Calculations on AsGa4PSb2 (R3m, no. 160) (at 4.5 GPa) with HSE06 (remark: doubtful) yield a calculated min. direct gap of 0.269 eV.
With r2SCAN, we obtain for ILi6O5P (F-43m, no. 216) an electron band mass of 0.52 m_0.
Calculations on SrCaY2Au4Zn4 (C2/m) (+2.4% biaxial strain in the (001) plane, other dimensions held) with HISS yield a calculated band gap Eg of 0.00 eV.
Calculations on O4PbSr3 (Amm2, no. 38) (+3% biaxial strain in the (100) plane) with r2SCAN yield a lowest optical-branch frequency at the BZ center (negative for an imaginary mode) of -98.32 1/cm, an average high-frequency dielectric constant of 4.686 and a polarization-averaged long-wavelength refractive index of 2.165.
Calculations on BaGa2Te4 (Cccm, no. 66) with PET-OMat-S (machine-learned potential) yield a bulk modulus K of 18 GPa.
With LDA, we obtain for YSH (P63/mmc) (on the lattice of YSeH) a calculated min. direct gap of 2.004 eV.
Calculations on CdHg2Se2Te (Imm2, no. 44) with PET-OMat-S (machine-learned potential) (remark: without LO-TO splitting) yield a top zone-centre optical mode of 164 1/cm.
With r2SCAN, we obtain for Sn3Ge2 (Imm2) a lowest optical-branch frequency at the BZ center (negative for an imaginary mode) of 38.75 1/cm.